Simulation summary

At the HSE06 hybrid DFT level, Li substituting for Ta in TaMoN [P4/nmm] (1 in 8) shows a N(E) within ~0.4 eV of E_F of 0.241 states/eV per atom.
According to PBEsol+DMFT, Co₂PtTe₆ [P-31m, No. 162] has a largest paramagnetic-state d-shell local moment at long times of 0.064 μ_B, a largest equal-time local magnetic moment of any d shell of 1.323 μ_B and a quasi-particle mass in units of the bare band mass of 1.096.
According to r2SCAN meta-GGA, PtNiSb4 [P2/m] has a lattice parameter a of 5.307 Å, a b lattice parameter of 3.973 Å, a lattice constant c of 6.410 Å, a calculated density of 9.101 g cm⁻³, an average nearest-neighbour interatomic distance of 2.577 Å and a lattice angle β of the conventional cell of 90.57 deg.
At the PBEsol+DMFT level, VAu [P21/m] shows a largest paramagnetic-state d-shell local moment at long times of 0.361 μ_B, a largest equal-time local magnetic moment of any d shell of 1.958 μ_B and a quasi-particle mass in units of the bare band mass of 1.330.